DFT results

Crystal	Space group	Method	E_f [eV atom⁻¹]
hexagonal IrSi3	P63mc, no. 186	r2SCAN+D4	0.1
tetragonal CuBiOSe	P4/nmm, no. 129	RPBE	-0.5